Calculations on a 5-atom Pt cluster on TiN(111), with a full layer of NH in the places of the next N with r2SCAN+rVV10 (remark: an idealized termination; this method missed its lab check; reactions weren't searched for, so a lower one may exist) yield a ΔE (surface-bond-breaking vs lowest-energy intact configuration) of -1.02 eV.
Calculations on Mg_4 cluster on Si(100)-(2×1) with H on both dimer atoms, one apiece with r2SCAN+rVV10 (remark: this method missed its lab check; reactions weren't searched for, so a lower one may exist) yield a ΔE (surface-bond-breaking vs lowest-energy intact configuration) of -0.65 eV.
With r2SCAN+rVV10, we obtain for Ru3 supported on trimethylsilylated α-cristobalite SiO₂(101) with OSiMe3 and OH surface densities of 2.4 and 2.4 nm⁻², respectively (remark: this method missed its lab check; reactions weren't searched for, so a lower one may exist) a ΔE (surface-bond-breaking vs lowest-energy intact configuration) of -0.17 eV.